Simulation summary

Crystal	Case	Theory	Remark	Result
freestanding (111)-oriented monoclinic Hf0.5Zr0.5O2 (P21/c) thin film with a thickness of 5 cation layers	Hf and Zr in alternate planes, with 3 HCl taken up on each face per 49 Å² cell	one-shot HSE06 on r2SCAN+rVV10 orbitals and geometries	not checked against measurements; sensitive to the arrangement of H; the k-mesh can miss a band edge	ionization energy of the surface with the higher vacuum level 8.69 eV; ionization energy of the surface with the lower vacuum level 7.84 eV; E_vac − E_CBM at the surface with the higher vacuum level 4.19 eV; E_EA on the low-vacuum-level side of the slab 3.34 eV; calculated E_g (counting any surface states) 4.50 eV
freestanding HfO2 membrane with (101) faces and 8 cation layers, derived from the polar oIII polymorph (Pca2_1)	polar axis c, with 3 × (O replaced by NH) on each face per 36 Å² cell	r2SCAN+rVV10	not checked against measurements; it may have no barrier to the lower form; sensitive to the arrangement of H; only metastable; the k-mesh can miss a band edge	ionization energy at the positive polar face 3.64 eV; ionization potential (IP) of the negative polar face 5.49 eV; electron affinity of the positive polar surface 1.01 eV; EA (negative polar face) 2.86 eV; calculated E_g (counting any surface states) 2.64 eV